HSE06 run on Te on Si's site near the interface of pseudomorphic Si0.75Ge0.25 on Si(001), d = 2.1 Å from interface 1 into Si0.75Ge0.25, NN: 4 Si (remark: one site in one model; shallow levels aren't counted; includes a wider rearrangement of the stack) finished: stable charge with the Fermi level at the VBM of Si0.75Ge0.25 = 2 e, stable charge with the Fermi level at the CBM of Si0.75Ge0.25 = 0.00 e
r2SCAN run on amorphous In-Zn mixed oxide with a molar In-to-Zn ratio of 2:1, Zn atom (neighbours O at 1.94, 2.02, 2.06 and 2.10 Å; nearest metal Zn at 2.93 Å; 4.0 Å from the defect) at an O vacancy holding one H (charge 0; as H on metal; the missing O was bonded to 2 In and 2 Zn; nearest metals Zn at 1.8 Å, Zn at 2.1 Å, In at 2.5 Å, In at 2.8 Å and In at 3.1 Å) (remark: not checked against measurements; a learned potential made the glass; it may ionize in a larger cell; the isotropic part lacks core polarization; this form is never the stable one in HSE06) finished: isotropic ⁶⁷Zn hyperfine coupling = 28.3 MHz, principal ⁶⁷Zn hyperfine value (smallest in size) = 23.8 MHz, principal ⁶⁷Zn hyperfine value (middle in size) = 25.4 MHz, principal ⁶⁷Zn hyperfine value (largest in size) = 35.7 MHz
HSE06 (relaxed in HSE06) run on Cl occupying the oxygen site in a-InGaZnO4, O site with Ga–O = 1.86 Å, Zn–O = 1.97 Å and In–O = 2.21 Å before defect formation (remark: a learned potential made the glass; not checked against measurements; one site in one model; includes a lasting rearrangement of the glass) finished: Fermi level, counted upwards from the conduction band minimum, at which the ion takes two electrons and parts into a neutral O vacancy and a distant ion (charge +1) = 0.40 eV
ωB97X-D3(BJ) run on pre-reactive complex for the protonolysis reaction Ga(CH3O)2F + CH3OH → Ga(CH3O)3 + HF in the gas phase, multiplicity = 1 finished: H-F distance (bond that the reaction forms) = 2.35 Å, H-F Mayer bond order (bond that the reaction forms) = 0.00
HSE06-D3(BJ)//r²SCAN+rVV10 run on clean Si0.75Ge0.25(001)-2×1, strained to the lattice of Si (−1.0%), reaction Pb (adatom) + Si (top layer) → Pb (top layer) + Si (adatom) (an adatom's exchange into the top layer), 2.36 nm² cell (remark: not checked against measurements; one random arrangement of the alloy) finished: reaction energy = 0.39 eV
r²SCAN on r²SCAN+rVV10 geometries run on hydroxylated α-Al2O3(0001), with 15.3 bridging OH per nm², Cl atom (in CH3AlClO3; bonded to Al; accepting an H bond from O) of the adsorbed product of the step O-AlMeCl* + O3 → O-AlCl(OOOMe)* (earlier: AlMe2Cl monomer binds at O-H and loses Me as CH4), coverage 0.73 per nm² (remark: the product may have lower forms) finished: Bader charge of Cl (ground state) = -0.81 e, Bader charge of Cl (with the core hole, counting its charge) = 0.00 e, adsorbate's gain of Bader electrons with the core hole (which overstates the charge transfer) = 0.14
r2SCAN run on amorphous mixed oxide of indium, gallium and zinc in the atomic proportions 2:1:3, O atom (bonded to 2 In and 2 Zn at 1.99 to 2.18 Å) (the lower in coupling of 2 such), quenched sample no. 4, free of defects (remark: such values missed their lab check; a learned potential made the glass; the sign means little, as η is near 1) finished: quadrupole coupling C_Q of ¹⁷O = -2.83 MHz, field-gradient asymmetry η = 0.97
r2SCAN run on amorphous Ga-Zn oxide (Ga:Zn = 2:1), O atom (bonded to 2 Ga and 1 Zn at 1.83 to 2.00 Å), defect-free, quenched sample 5 (remark: such values missed their lab check; a learned potential made the glass) finished: quadrupole coupling C_Q of ¹⁷O = 5.14 MHz, field-gradient asymmetry η = 0.69